{"formula": "sapphire (alumina)", "case": "vacancy-N pair (Va_{Al}–N_{O}), charge state -3, total spin 1/2, approximate point group C1", "xc": "PBEsol on HSE06 geometries", "summed spin population Σρ(Al) [electrons]": 0.01, "summed spin population Σρ(N) [electrons]": 0.82, "summed spin population Σρ(O) [electrons]": 0.16}